* Ga adatom on Au(100): r2SCAN+rVV10 shortest adatom–Au bond length at the saddle point of the hop with the lowest activation energy 2.49 angstrom, h_TS of the easiest hop (zero at the clean surface's outermost atom) 1.94 angstrom, Bader partial charge at the lowest-barrier hop's transition state 0.56 e, Hirshfeld spin moment (absolute value) of the diffusing adatom at the top of the lowest hopping barrier 0.00 μB